Simulation summary

Within DFT-LDA, MgZn4SSe4 [I-4m2] is found to have a conduction-band effective mass of 0.11 mₑ.

Within BLYP, BeZn₃S₄ [I4̄2m] is found to have a conduction-band effective mass of 0.23 mₑ.

Within DFT (PBEsol), KHBr₂ [I4/mcm] is found to have a conduction-band effective mass of 0.34 mₑ.

Within DFT-LDA, ordered Zn₀.₅Cd₀.₅SnP₁.₅Sb₀.₅ [P1] (remark: doubtful: the gap is so narrow that the bands may be inverted) is found to have a conduction-band effective mass of 0.04 mₑ.

Within rMGGAC, KNaPH [P3m1] is found to have a conduction-band effective mass of 0.36 mₑ.

Within DFT (PBEsol), InAlO₃ [R3̄] is found to have a conduction-band effective mass of 0.27 mₑ.

Within AK13, Mg₃Al₂O₆ [R3m] is found to have a conduction-band effective mass of 0.47 mₑ.

MgZn2HgTe4 [Pm] was studied in DFT (PBEsol), where its conduction-band effective mass equals 0.06 mₑ.

ordered Rb₀.₅Na₀.₅CaP [P4mm] was studied in MS1 (remark: doubtful), where its conduction-band effective mass equals 0.62 mₑ.

ordered MgSi₀.₅Ge₀.₅P₀.₅Sb₁.₅ [P1] was studied in HLE16, where its conduction-band effective mass equals 0.12 mₑ.

Within MGGAC, CsYHgBr₆ [P312] is found to have a conduction-band effective mass of 1.04 mₑ.

Within WC, Y2VPO8 [I-4m2] is found to have a conduction-band effective mass of 1.69 mₑ.

Within DFT-LDA, Rb₂AgBi [Cmcm] is found to have a conduction-band effective mass of 0.16 mₑ.

Within DFT (PBEsol), RbCs₂TeH [P4/mmm] is found to have a conduction-band effective mass of 0.41 mₑ.

AuGaS₂ [Cc] was studied in DFT-LDA, where its conduction-band effective mass equals 0.22 mₑ.

Within DFT-LDA, GaAlBP₃ [P3m1] is found to have a conduction-band effective mass of 0.40 mₑ.